{"formula": "MgZnO2 (Pmc21) with Nb replacing 6.25% of the Mg atoms, i.e. 1.3×10²¹ Nb atoms per cm³", "case": "ordered alloy, periodic array of neutral dopants, at the undoped r2SCAN lattice, no spin-orbit coupling", "xc": "r2SCAN", "remark": "not checked against measurements", "CBM weight on Nb [%]": 1.7, "energy of the minority-spin conduction band edge relative to the majority-spin edge [eV]": 0.046}